First-principles data

Ag5InAsO6 in P312, No. 149, (0001) biaxial strain, ε = +1.5%
functional: PBEsol
out-of-plane strain normal to (0001): -1.125 %

ordered MoS1.5Te0.5, atomically thin sheet, under an in-plane biaxial strain of -3%
functional: r2SCAN
ionization potential (IP): 5.23 eV

PbSrTa2O6 in P4/mmm
functional: r2SCAN
remark: doubtful
density of states within about 0.2 eV of the Fermi energy: 0.364 states/eV per atom

wurtzite indium monobismuthide, constrained to the InSb lattice
functional: HSE06
calculated band gap Eg: 0.00 eV

Zn2InGaO5 in P6_3/mmc, No. 194, (0001) biaxial strain, ε = -1.5%
functional: PBEsol
out-of-plane strain normal to (0001): 1.372 %

MnI2 in C2/m
functional: HSE06
total magnetic moment per atom: 0.00 μB/atom

w-indium mononitride
functional: PBE+D3
lowest zone-center optical phonon frequency (negative if imaginary): 74.20 cm⁻¹

Mn2SeTe in P-4m2
functional: MACE-MPA-0 (machine-learned potential)
remark: not the ground state
elastic stiffness constant C44: 18.29 GPa

Co3NiSi8 in I4/mmm, No. 139, -0.75% [110] uniaxial strain
functional: PBE
average lateral strain: 0.241 %

CsTaS3 in P6_3mc, No. 186, (0001) biaxial strain, ε = +2%
functional: PBEsol
E_strain: 2.496 meV per atom
mean biaxial stress (tension positive): 0.699 GPa

Ga3PAs2 in Imm2, No. 44
functional: r2SCAN+rVV10
formation enthalpy: -0.46 eV/atom

rock-salt hafnium(IV) carbide in Fm-3m, No. 225, (001) biaxial strain, ε = -0.5%
functional: PW91
density of states within about 0.2 eV of the Fermi energy: 0.141 states/eV per atom
E_strain: 1.151 meV per atom
mean biaxial stress (tension positive): -2.917 GPa

NiTi in P21/m, -1.5% biaxial strain in the (010) plane
functional: r2SCAN
remark: without LO-TO splitting
highest-frequency Γ mode without LO–TO splitting: 264 cm⁻¹

Mo4SSe7 in P3m1, +1.6% biaxial strain in the (0001) plane, other dimensions held
functional: PBE+D3(BJ)
directionally averaged hole effective mass (harmonic mean): 0.964 m_e
E_strain: 6.660 meV per atom
mean biaxial stress (tension positive): 3.501 GPa

ScGaN2 in R-3m
functional: PBEsol
lowest zone-center optical phonon frequency (negative if imaginary): 109.4 cm⁻¹

Cu3SbS4 in I-43m, No. 217, constrained to the Na3SbS4 lattice
functional: LDA
density of states within about 0.2 eV of the Fermi energy: 0.594 states/eV per atom

ordered Sn0.0625Ge0.0625Si0.875 in P-42m, No. 111
functional: GFN1-xTB (tight binding)
polycrystalline shear modulus in the Voigt-Reuss-Hill approximation: 41.79 GPa
Young's modulus (Voigt–Reuss–Hill average): 107.3 GPa
elastic stiffness constant C11: 123.8 GPa
elastic stiffness constant C12: 61.35 GPa
elastic stiffness constant C13: 62.28 GPa
elastic stiffness constant C33: 124.0 GPa

lithium auride in I4_1/amd, No. 141
functional: PBEsol
cell volume per atom: 15.8 Å3/atom

Tl2CrMnCl6 in P4/mmm, -1% uniaxial strain along [100]
functional: PET-OMat-S (machine-learned potential)
E_strain: 0.340 meV per atom
uniaxial stress (+ tensile, − compressive): -0.435 GPa

ZrHfO4 in P-4m2
functional: GW (G0W0 from PBEsol)
calculated direct band gap: 6.110 eV

cubic magnesium dioxide, (110) biaxial strain, ε = +1%
functional: LDA
E_strain: 1.450 meV per atom
mean biaxial stress (tension positive): 2.985 GPa

ordered CdTe0.75Se0.25 in P-43m, No. 215, (111) biaxial strain, ε = +1.5%
functional: PET-OMAD-S (machine-learned potential)
remark: without LO-TO splitting
highest-frequency Γ mode without LO–TO splitting: 160 cm⁻¹

ZrNbSi2 in Pmmm, No. 47
functional: LDA
mass per unit volume: 6.179 g/cm³
average nearest-neighbor distance: 2.637 angstrom
unit-cell parameter a: 3.680 angstrom
unit-cell parameter b: 3.779 angstrom
lattice constant c: 4.644 angstrom
average nearest-neighbor distance at the 12-coordinate Nb site: 2.864 angstrom

Hg2ZnSe3 in C2, No. 5
functional: PBE
formation enthalpy: -0.31 eV/atom